BeZn3S2Se2 (Cmm2) | DFT (PBEsol) | calculated E_g (direct): 2.107 eV
LiMgIrSn (No. 216) | hybrid DFT (HSE06) | density of states within about 0.2 eV of the Fermi energy: 0.337 states/eV per atom | mean carrier speed at the Fermi energy: 9.438 10⁵ m/s | G_VRH: 51.89 GPa | E_VRH: 135.1 GPa | single-crystal elastic constant C11: 147.3 GPa | single-crystal elastic constant C12: 96.83 GPa
Sc₂InAlN₄ (No. 166), +1.5% (0001) biaxial strain | rMS-RPBEl | strain energy E_s: 6.663 meV/atom | mean in-plane stress σ_∥ (positive = tensile): 6.682 GPa
LiAlS₂ (lithium aluminum disulfide) (No. 164) | AM05 | volume per atom: 16 Å3/atom
RbHS (rubidium hydrosulfide) (No. 63), P = 1.5 GPa | M06-SX | calculated E_g (direct): 4.398 eV
ordered Hf₀.₅Zr₀.₅O₂ (No. 31), uniaxially strained by -1.5% along [100] | DFT (PBEsol) | lowest q = 0 optical phonon frequency ν_opt (minus sign if imaginary): 94.44 cm⁻¹ | mean clamped-ion dielectric constant: 6.035 | directionally averaged long-wavelength refractive index: 2.457
Ga₃Sb₃Te₄Se₂ (No. 2) | DFT (r2SCAN) (remark: without LO-TO splitting) | highest-frequency Γ mode without LO–TO splitting: 143 cm⁻¹
Ag₂ZnGa₂ (No. 164) | DFT-LDA (remark: doubtful: it includes the strain energy of another functional's geometry) | formation energy from the elements: 0.0 eV atom⁻¹
Hf₄CuC₂S (No. 187) | HSE03 | calculated band gap: 0.0 eV
O1-nickel dioxide | MACE-MPA-0+D3(BJ) (machine-learned potential) (remark: doubtful: it relaxed to a cell whose proportions differ from the given one's by over 8%) | volume per atom: 11 Å3/atom
Ga₂Al₂N₃Sb (No. 8) | BLYP | density of states within about 0.2 eV of the Fermi energy: 0.204 states/eV per atom
Ti₄AlSnC₂ (No. 187) | DFT (r2SCAN) | density of states within about 0.2 eV of the Fermi energy: 0.344 states/eV per atom
CaAg₂In (No. 225), P = 4.5 GPa | DFT (r2SCAN) | lowest q = 0 optical phonon frequency ν_opt (minus sign if imaginary): 81.18 cm⁻¹
SnPbGe4 (Imm2) | DFT (PBEsol) | elastic-constant Debye temperature T_D: 221.6 K
MgCd₄S₂Se₃ (No. 160), uniaxially strained by -4.5% along [0001] | Hartree-Fock | volume per atom: 28 Å3/atom
AcKSe₂ (No. 166), using the AcTlSe₂ cell parameters | DFT (PBEsol) | lowest q = 0 optical phonon frequency ν_opt (minus sign if imaginary): 89.01 cm⁻¹ | mean clamped-ion dielectric constant: 5.151 | directionally averaged long-wavelength refractive index: 2.270 | signed birefringence (n_ε − n_ω): -0.289